Calculated properties

Formula & Space group & Case & Method & Remark & Result \\
\hline
cubic TiMn$_{2}$Sb & No. 225 & (110) surface plane, 6.4-Å-thick slab & vdW-DF2 & doubtful & density of states N(E) averaged over approximately E$_{F}$ ± 0.2 eV 0.801 states/eV per atom; spin polarization near the Fermi level -34.97 %; maximum spin magnetic moment on a single atom 2.418 μB \\
tetragonal Hf$_{3}$Ru$_{2}$Pd & No. 123 & - & HSE & - & density of states N(E) averaged over approximately E$_{F}$ ± 0.2 eV 0.504 states/eV per atom \\
orthorhombic Ti$_{2}$Mo$_{3}$Si$_{3}$ & No. 72 & (010) surface plane, 9.7-Å-thick slab & vdW-DF3-opt1 & - & density of states N(E) averaged over approximately E$_{F}$ ± 0.2 eV 0.771 states/eV per atom \\
tetragonal Ti$_{5}$MoCu$_{2}$ & No. 139 & (100) surface plane, 11.1-Å-thick slab & BEEF-vdW & - & density of states N(E) averaged over approximately E$_{F}$ ± 0.2 eV 1.512 states/eV per atom \\
Ti$_{2}$WB$_{2}$ & - & (100)-cut slab, ≈9-Å-thick layer with the outermost Ti substituted by Hf, indices in the ordered crystal's lattice basis & HSE & - & density of states N(E) averaged over approximately E$_{F}$ ± 0.2 eV 0.389 states/eV per atom \\
orthorhombic ordered In$_{0.8}$Al$_{0.2}$P$_{0.2}$Sb$_{0.8}$ & No. 44 & - & HLE17 & - & density of states N(E) averaged over approximately E$_{F}$ ± 0.2 eV 0.013 states/eV per atom \\
tetragonal MgSc$_{4}$Zr & No. 123 & - & HSE & - & density of states N(E) averaged over approximately E$_{F}$ ± 0.2 eV 1.102 states/eV per atom \\
Ca3Ga4Al2 & C2/m & (010) surface, 4.4 Å film & r2SCAN+SOC & - & density of states N(E) averaged over approximately E$_{F}$ ± 0.2 eV 0.618 states/eV per atom \\